Computed values

| Crystal | Symmetry | Case | Theory | Surface energy γ [J m⁻²] |
|---|---|---|---|---|
| L12 Pd3La | Pm-3m | (111) surface plane, film thickness 9.8 Å | r2SCAN | 1.2 |